crystal, symmetry, case, functional, distance between the Si-N neighbours that the load stretches most (at 0% tensile strain) [Å], distance between the Si-N neighbours that the load stretches most (at 1% tensile strain) [Å], distance between the Si-N neighbours that the load stretches most (at 2.5% tensile strain) [Å], distance between the Si-N neighbours that the load stretches most (at 5% tensile strain) [Å], distance between the Si-N neighbours that the load stretches most (at 7.5% tensile strain) [Å], distance between the Si-N neighbours that the load stretches most (at 10% tensile strain) [Å]
N4 Si3, "P6_3/m, No. 176", "β-Si3N4 type, [2-1-10] tension, other stress components relaxed", r2SCAN meta-GGA, 1.734, 1.740, 1.749, 1.768, 1.790, 1.814